Within LDA on r2SCAN+rVV10 geometries, a free-standing (10-11) film of 6 cation layers cut from hexagonal (P-3m1) La2O3 (indexed on a 3.9 × 3.9 × 6.1 Å cell, 2×1 cell, with 5 H2O taken up on each face per 55 Å² cell) (remark: not checked against measurements) is found to have a relative energy with respect to bulk hexagonal P-3m1 and gas-phase H2O at 0 K of -330.5 meV per cation.